Computed values

DFT (r2SCAN) predicts that a (131)-oriented Hf3Se surface (space group Cmcm) has a WF of 3.80 eV.
hybrid DFT (HSE06) predicts that Cs2LiGaF6 (space group P-3m1) has a theoretical E_g^dir of 8.81 eV.
DFT (r2SCAN) predicts that SrInF5 (space group C2/c) has a shear modulus G of 40 GPa and an E of 104 GPa.
r2SCAN+U+rVV10 predicts that FeTe3O7Cl (space group P21/c) has a B_0 of 40 GPa.
r2SCAN+rVV10 gives CaSnF6 (space group Fm-3m) a net magnetic moment μ of 0.00 μB/atom.
r2SCAN+rVV10 gives TmPd2Sn (space group Fm-3m) (remark: 4f moments left out) a net magnetic moment μ of 0.00 μB/atom.
DFT (r2SCAN) predicts that Sc5As4Te (space group P63/mmc) has a ΔH_f of -1.58 eV atom⁻¹.
DFT (r2SCAN) predicts that a (102)-oriented Ag2GaAlSe4 surface (space group I-4) has a surface energy σ of 0.43 J/m^2.
r2SCAN+U gives FeP4O11 (space group P-1) a ρ of 2.90 g cm⁻³ and a ΔE vs. competing phases of -5 meV per atom.
DFT (r2SCAN) predicts that Fe2Al3Si (space group Fd-3m) has a net magnetic moment μ of 0.00 μB/atom.
DFT (r2SCAN) gives Ho2GaSi (space group P21/m) a ΔH_f of -0.85 eV atom⁻¹.
r2SCAN+U predicts that LaMoO3 (space group Pnma) has a shear modulus G of 69 GPa and an E of 183 GPa.
the RPA on formation and cohesion (on r2SCAN's orbitals) gives Hf6O (space group R-3) a RPA cohesive energy of 6.63 eV atom⁻¹ and a RPA energy of formation ΔE_f of -0.84 eV atom⁻¹.
DFT (r2SCAN) gives a (111)-oriented Rb2KAlO3 surface (space group Cmme) a surface energy σ of 0.47 J/m^2.
the RPA on the bulk modulus (on r2SCAN's orbitals) predicts that Bi6O8S (space group R-3) has a B_0 (RPA) of 28.6 GPa.
r2SCAN+rVV10 predicts that Cs2Pb2O3 (space group I213) has a volume per atom of 26.1 Å3/atom.